Simulation summary

[r²SCAN] luzonite AlAs4Ga3 in P-43m, cobalt dopant on an aluminum site (Co_{Al}), alloy with an ordered atomic arrangement: Co–As nearest-neighbour bond length for charge 0 = 2.34 Å, Δr(Co) from the lattice site, q = 0 = 0.00 Å, Co–As nearest-neighbour bond length for charge -1 = 2.37 Å, Δr(Co) from the lattice site, q = -1 = 0.00 Å